## amorphous InGaZnO4, reaction Ga-O + HBr → Ga-Br + H-O of one molecule with one Ga-O bond, at one 1.87 Å bond picked for a low transition state, with the attacked Ga bonded to 5 O, and the leaving O to 2 Ga and 1 Zn at angles of 115° and 123° to the bond, before the molecule comes
r²SCAN+rVV10 results
remark: a learned potential made the glass
net charge on the attacked Ga by Bader partitioning: 1.94 e
leaving O Bader charge: -1.29 e

## O-deficient site (V_O) with added H close to the a-HfO$_2$/a-Al$_2$O$_3$ interface, 0.9 Å into the amorphous Al2O3 from interface 1
HISS results
remark: one site in one model; shallow levels aren't counted; the passivant doesn't stay bonded at the defect; a nearby site is lower; a lower state of another sort isn't counted; includes a wider rearrangement of the stack; its depth differs with its charge
lowest-formation-energy charge state with the Fermi level at the valence band edge of amorphous HfO$_2$: 3 e
thermodynamically stable charge state for E$_F$ at the a-HfO$_2$ CBM: -1 e

## monoclinic ZrO$_2$ (space group #14), Si on the Zr site adjacent to La on the Zr site, charge 0, spin 1/2, about C1 symmetry, nucleus: O with 1 Si at 1.69 Å, 1 Zr at 2.20 Å and 1 La at 2.55 Å, 2.13 Å from the atom with the most spin
r²SCAN on HSE06 geometries results
remark: a lower, rearranged state exists; in a test radical the isotropic part was over 25% off the all-electron value
isotropic ¹⁷O HFCC: -87.0 MHz
A$_{dip}$(¹⁷O) (A∥ = A$_{iso}$ + 2A_dip): -43.9 MHz

## acid hydrolysis of the Si–N bond of SiF$_2$-NH in the SiF$_2$NH(SiH$_2$NH) ring (silicon nitride cluster model) with H$_3$O⁺ in aqueous solution, 3 further explicit waters, etchant at 1 mol/L, direct path with no adduct
ωB97M-V/SMD//B3LYP-D4 results
remark: this method missed its lab check; no saddle was found, so a constrained structure stands in for it
relative electronic energy of the saddle point, Si-O formation, Si-N rupture and single H transfer, referenced to the infinitely separated reactants: -18.0 kJ mol⁻¹